{"formula": "monoclinic Nb₂MoTe₆", "sg": "C2/m", "xc": "DFT-LDA", "remark": "doubtful", "density of states within about 0.2 eV of the Fermi energy [states/eV per atom]": 0.351}
{"formula": "Hf2CBi", "sg": "P63/mmc", "case": "(11-20) surface, 6.8 Å film", "xc": "AM05", "remark": "doubtful", "density of states within about 0.2 eV of the Fermi energy [states/eV per atom]": 0.573}
{"formula": "Ta₄PtNi", "case": "slab cut parallel to the (101) plane, around 8 Å in thickness", "xc": "GGA-PBEsol", "density of states within about 0.2 eV of the Fermi energy [states/eV per atom]": 0.947}
{"formula": "tetragonal Ta₅Mo₂", "sg": "I4/mmm", "case": "(100) surface plane, film thickness 8.1 Å", "xc": "r²SCAN", "density of states within about 0.2 eV of the Fermi energy [states/eV per atom]": 0.869}
{"formula": "Sc₃RuAg₂", "case": "slab cut parallel to the (110) plane, film thickness ~9 Å, plane indexed on the ordered lattice, Mg replacing the outermost Ag atoms", "xc": "HSE12", "density of states within about 0.2 eV of the Fermi energy [states/eV per atom]": 0.685}
{"formula": "Ta3S4", "sg": "P63/m", "case": "(0001) surface, 8.3 Å film", "xc": "r²SCAN", "density of states within about 0.2 eV of the Fermi energy [states/eV per atom]": 0.556}
{"formula": "Ti2CoGa", "sg": "P4/mmm", "case": "(110) surface, 7.8 Å film", "xc": "HSE", "density of states within about 0.2 eV of the Fermi energy [states/eV per atom]": 0.463}
{"formula": "trigonal U₂AsN₂", "sg": "P3̄m1", "case": "(112̄0) surface plane, film thickness 5.7 Å", "xc": "DFT-LDA", "density of states within about 0.2 eV of the Fermi energy [states/eV per atom]": 1.965, "spin polarization near the Fermi level [%]": 80.46, "largest local magnetic moment (spin contribution) [Bohr magnetons]": 1.001}